Crystal & Symmetry & Case & Theory & Intrinsic (phonon-limited) resistivity ρ$_e$-ph at T = 300 K (r²SCAN plus SOC correction, if any) [micro-ohm cm] & Electron λ$_{mfp}$ (300 K, r2SCAN, any SOC correction applied) [nm] \\
\hline
Pd$_5$Zn$_2$ & #139 & spin-orbit: if heavy & phonons alone in r2SCAN, at 300 K & 3.78 & 29.4 \\